{"compound": "a-InGaZnO₄ model prepared by cooling at 270 K/ps", "system": "O atom (bonded to 1 In and 2 Ga; 3.24 Å from the defect) at interstitial H (charge -1; as a hydroxyl; nearest metals Ga at 2.3 Å, Ga at 2.8 Å, In at 3.3 Å, In at 3.3 Å and In at 3.6 Å)", "method": "LAK on r²SCAN geometries", "remark": "such values missed their lab check; a learned potential made the glass; metals trap two of the electrons, and in HSE06 such forms are almost never as stable as charge +1", "oxygen-17 quadrupolar coupling C_Q [MHz]": 6.02}
{"compound": "amorphous In-Zn-O with In:Zn = 1:3", "system": "O atom (bonded to 4 Zn; 3.02 Å from the defect) at an O vacancy holding one H (charge -1; as H on metal; the missing O was bonded to 4 Zn; nearest metals Zn at 1.3 Å, Zn at 1.7 Å, Zn at 1.7 Å, Zn at 2.8 Å and In at 3.3 Å)", "method": "r2SCAN", "remark": "such values missed their lab check; a learned potential made the glass; it may ionize in a larger cell; metals trap two of the electrons, and in HSE06 such forms are almost never as stable as charge +1; includes a lasting rearrangement of the glass", "oxygen-17 quadrupolar coupling C_Q [MHz]": 2.64, "quadrupole asymmetry parameter η": 0.85}
{"compound": "amorphous InGaZnO_x (In/Ga/Zn molar ratio 2/1/2)", "system": "O atom (bonded to 3 Zn; 3.94 Å from the defect) at interstitial H (charge +1; as a hydroxyl; nearest metals In at 2.5 Å, Ga at 2.7 Å, In at 2.7 Å, In at 2.9 Å and Ga at 2.9 Å)", "method": "HSE06 on r²SCAN geometries", "remark": "such values missed their lab check; a learned potential made the glass", "oxygen-17 quadrupolar coupling C_Q [MHz]": 3.87}
{"compound": "amorphous In-Ga-Zn oxide (In:Ga:Zn = 10:1:1)", "system": "O atom (bonded to 4 In; to 3 In without the defect; 3.87 Å from the defect) at an O vacancy (charge +2; the missing O was bonded to 2 In and 1 Zn; nearest metals In at 2.1 Å, Zn at 2.2 Å, In at 2.6 Å, In at 3.3 Å and In at 3.4 Å)", "method": "LAK on r²SCAN geometries", "remark": "such values missed their lab check; a learned potential made the glass", "oxygen-17 quadrupolar coupling C_Q [MHz]": 3.51}
{"compound": "amorphous In-Ga-Zn oxide (In:Ga:Zn = 2:2:1)", "system": "O atom (bonded to 3 In and 1 Zn; 2.90 Å from the defect) at interstitial H (charge +1; as a hydroxyl; nearest metals Zn at 2.4 Å, In at 2.4 Å, Zn at 2.6 Å, Ga at 2.7 Å and Zn at 2.9 Å)", "method": "r2SCAN", "remark": "such values missed their lab check; a learned potential made the glass", "oxygen-17 quadrupolar coupling C_Q [MHz]": -2.88, "quadrupole asymmetry parameter η": 0.28}
{"compound": "amorphous In-Ga-Zn oxide (In:Ga:Zn = 4:2:3)", "system": "O atom (bonded to 2 In, 1 Ga and 1 Zn; 2.57 Å from the defect) at an O vacancy (charge +2; the missing O was bonded to 2 In and 2 Zn; nearest metals In at 2.2 Å, Zn at 2.3 Å, Zn at 2.4 Å, In at 2.5 Å and In at 3.4 Å)", "method": "HSE06 on r²SCAN geometries", "remark": "such values missed their lab check; a learned potential made the glass", "oxygen-17 quadrupolar coupling C_Q [MHz]": 3.75}
{"compound": "amorphous In-Ga-Zn oxide (In:Ga:Zn = 2:1:1)", "system": "O atom (bonded to 2 In and 2 Zn; 3.91 Å from the defect) at an O vacancy holding one H (charge +1; as H on metal; the missing O was bonded to 2 In and 1 Ga; nearest metals In at 2.1 Å, In at 2.4 Å, Zn at 2.6 Å, Ga at 2.7 Å and Zn at 3.1 Å)", "method": "HSE06 on r²SCAN geometries", "remark": "such values missed their lab check; a learned potential made the glass", "oxygen-17 quadrupolar coupling C_Q [MHz]": -4.01}
{"compound": "amorphous InGaZnO_x (In/Ga/Zn molar ratio 1/2/1)", "system": "O atom (bonded to 4 Zn; 3.66 Å from the defect) at an O vacancy holding one H (charge -1; as H on metal; the missing O was bonded to 3 Ga; nearest metals In at 1.6 Å, Zn at 1.7 Å, In at 2.6 Å, Ga at 2.7 Å and Zn at 3.9 Å)", "method": "HSE06 on r²SCAN geometries", "remark": "such values missed their lab check; a learned potential made the glass; metals trap two of the electrons, and in HSE06 such forms are almost never as stable as charge +1", "oxygen-17 quadrupolar coupling C_Q [MHz]": -2.41}
{"compound": "amorphous InGaZnO_x (In/Ga/Zn molar ratio 1/1/4)", "system": "O atom (bonded to 3 In and 1 Zn; 3.11 Å from the defect) at an O vacancy holding one H (charge -1; as H on metal; the missing O was bonded to 4 Zn; nearest metals Zn at 1.5 Å, Zn at 1.7 Å, In at 2.1 Å, Zn at 2.7 Å and Zn at 3.3 Å)", "method": "HSE06 on r²SCAN geometries", "remark": "such values missed their lab check; a learned potential made the glass; it may ionize in a larger cell; metals trap two of the electrons, and in HSE06 such forms are almost never as stable as charge +1", "oxygen-17 quadrupolar coupling C_Q [MHz]": -2.22}
{"compound": "amorphous InGaZnO_x (In/Ga/Zn molar ratio 4/1/1)", "system": "O atom (bonded to 3 In; to 3 In and 1 Ga without the defect; 2.91 Å from the defect) at an O vacancy (charge +2; the missing O was bonded to 3 In and 1 Zn; nearest metals In at 2.3 Å, In at 2.4 Å, In at 2.4 Å, Zn at 2.7 Å and Ga at 3.6 Å)", "method": "r2SCAN", "remark": "such values missed their lab check; a learned potential made the glass; includes a lasting rearrangement of the glass", "oxygen-17 quadrupolar coupling C_Q [MHz]": 4.82, "quadrupole asymmetry parameter η": 0.47}
{"compound": "am-Ga₂O₃", "system": "O atom (bonded to 3 Ga; 2.02 Å from the defect) at an O vacancy holding one H (charge +1; as H on metal; the missing O was bonded to 3 Ga; nearest metals Ga at 1.7 Å, Ga at 1.9 Å, Ga at 2.1 Å, Ga at 3.3 Å and Ga at 3.4 Å)", "method": "r2SCAN", "remark": "such values missed their lab check; a learned potential made the glass", "oxygen-17 quadrupolar coupling C_Q [MHz]": 5.85, "quadrupole asymmetry parameter η": 0.51}
{"compound": "amorphous InGaZnO_x (In/Ga/Zn molar ratio 3/1/1)", "system": "O atom (bonded to 3 In and 1 Ga; 2.84 Å from the defect) at interstitial H (charge -1; as a hydroxyl; nearest metals Zn at 2.3 Å, Zn at 2.5 Å, In at 2.5 Å, In at 2.8 Å and Ga at 3.0 Å)", "method": "LAK on r²SCAN geometries", "remark": "such values missed their lab check; a learned potential made the glass; metals trap two of the electrons, and in HSE06 such forms are almost never as stable as charge +1; includes a lasting rearrangement of the glass", "oxygen-17 quadrupolar coupling C_Q [MHz]": -2.32}
{"compound": "amorphous InGaZnO_x (In/Ga/Zn molar ratio 2/3/1)", "system": "O atom (bonded to 2 Ga and 1 Zn; 2.83 Å from the defect) at interstitial H (charge -1; as H on metal; nearest metals Ga at 1.6 Å, Zn at 1.7 Å, Ga at 2.5 Å, Ga at 3.0 Å and In at 3.0 Å)", "method": "HSE06 on r²SCAN geometries", "remark": "such values missed their lab check; a learned potential made the glass; usually not the lowest form at this charge; includes a lasting rearrangement of the glass", "oxygen-17 quadrupolar coupling C_Q [MHz]": 6.41}
{"compound": "amorphous In-Ga oxide (In:Ga = 3:1)", "system": "O atom (bonded to 3 In and 1 Ga; 3.63 Å from the defect) at interstitial H (charge +1; as a hydroxyl; nearest metals In at 2.5 Å, In at 2.6 Å, In at 2.8 Å, In at 2.9 Å and In at 2.9 Å)", "method": "LAK on r²SCAN geometries", "remark": "such values missed their lab check; a learned potential made the glass", "oxygen-17 quadrupolar coupling C_Q [MHz]": 3.55}
{"compound": "amorphous InGaZnO_x (In/Ga/Zn molar ratio 3/1/2)", "system": "O atom (bonded to 2 In and 2 Zn; to 2 In and 1 Zn without the defect; 3.58 Å from the defect) at interstitial H (charge -1; as a hydroxyl; nearest metals In at 2.4 Å, In at 2.5 Å, Ga at 2.6 Å, Zn at 2.7 Å and Zn at 2.8 Å)", "method": "LAK on r²SCAN geometries", "remark": "such values missed their lab check; a learned potential made the glass; metals trap two of the electrons, and in HSE06 such forms are almost never as stable as charge +1; the sign means little, as η is near 1", "oxygen-17 quadrupolar coupling C_Q [MHz]": 3.58}
{"compound": "amorphous In-Zn-O with In:Zn = 2:1", "system": "O atom (bonded to 2 In and 2 Zn at 1.94 to 2.27 Å), defect-free, quenched sample 1", "method": "LAK on r²SCAN geometries", "remark": "such values missed their lab check; a learned potential made the glass", "oxygen-17 quadrupolar coupling C_Q [MHz]": -0.82}
{"compound": "amorphous Ga-Zn oxide (Ga:Zn = 1:2)", "system": "O atom (bonded to 1 Ga and 2 Zn; 2.97 Å from the defect) at an O vacancy holding two H (charge 0; as two H on metals; the missing O was bonded to 1 Ga and 3 Zn; nearest metals Zn at 1.6 Å, Ga at 1.9 Å, Zn at 1.9 Å, Zn at 3.0 Å and Zn at 3.2 Å)", "method": "LAK on r²SCAN geometries", "remark": "such values missed their lab check; a learned potential made the glass; the sign means little, as η is near 1", "oxygen-17 quadrupolar coupling C_Q [MHz]": 4.38}
{"compound": "amorphous InGaZnO_x (In/Ga/Zn molar ratio 1/1/2)", "system": "O atom (bonded to 1 Ga and 3 Zn; 3.02 Å from the defect) at an O vacancy holding one H (charge +1; as H on metal; the missing O was bonded to 1 In and 2 Zn; nearest metals Zn at 1.8 Å, In at 2.0 Å, Zn at 2.8 Å, Zn at 2.9 Å and Zn at 3.0 Å)", "method": "LAK on r²SCAN geometries", "remark": "such values missed their lab check; a learned potential made the glass", "oxygen-17 quadrupolar coupling C_Q [MHz]": 3.32}
{"compound": "amorphous Ga-Zn-O with Ga:Zn = 1:1", "system": "O atom (bonded to 1 Ga and 3 Zn; 2.67 Å from the defect) at interstitial H (charge -1; as H on metal; nearest metals Zn at 1.7 Å, Zn at 1.9 Å, Zn at 2.3 Å, Zn at 2.8 Å and Zn at 3.0 Å)", "method": "HSE06 on r²SCAN geometries", "remark": "such values missed their lab check; a learned potential made the glass; usually not the lowest form at this charge; includes a lasting rearrangement of the glass", "oxygen-17 quadrupolar coupling C_Q [MHz]": 2.25}
{"compound": "amorphous InGaZnO_x (In/Ga/Zn molar ratio 5/1/3)", "system": "O atom (bonded to 3 In and 1 Zn; to 3 In without the defect; 3.72 Å from the defect) at an O vacancy (charge 0; the missing O was bonded to 3 In; nearest metals In at 2.0 Å, Zn at 2.2 Å, In at 2.4 Å, In at 2.5 Å and In at 2.9 Å)", "method": "r2SCAN", "remark": "such values missed their lab check; a learned potential made the glass; the structure isn't a minimum in HSE06; it may ionize in a larger cell", "oxygen-17 quadrupolar coupling C_Q [MHz]": -2.90, "quadrupole asymmetry parameter η": 0.33}